First-principles data

crystal, space group, functional, result
Ba3PdP, P21/c, r²SCAN+rVV10, saturation magnetization 0.050 T; P(E_F) 54 %
K4TlCe3Se8, R-3m, r²SCAN+rVV10, Drude plasma energy ħΩ_p 1.12 eV; rms Fermi velocity ⟨v_F²⟩^(1/2) 1.02 ×10⁵ m/s; product of resistivity and mean free path 97.8 ×10⁻¹⁶ Ω m²; smallest intraband plasma frequency 0.09 eV; maximum plasma energy ħω_p 1.38 eV; resistivity × MFP along the best axis 65.5 ×10⁻¹⁶ Ω m²